Calculated properties

Task: estimate the DFT-r2SCAN result for fluorine at the (11-23)[1-100] symmetric tilt grain boundary in hcp ruthenium (solute concentration at the boundary of 1 atom/0.83 nm²) (remark: this method missed its lab check).
Answer: solute segregation energy to the lowest-energy site from a substitutional site in bulk Ru (negative if bound) -2.09 eV

Q: What does RPBE give for Sn at the Ru(0001)/TiN(111) coincidence interface with Ti-terminated TiN (A = 1.01 nm² per solute, coincidence lattice of 16:13 surface meshes, azimuthal rotation 13.9°, TiN strained by 0.3% and 0.3%) (remark: not checked against measurements; an idealized interface, with no sites tried inside the TiN)?
A: The solute segregation energy to the lowest-energy site from a substitutional site in bulk Ru (negative if bound) is -0.74 eV.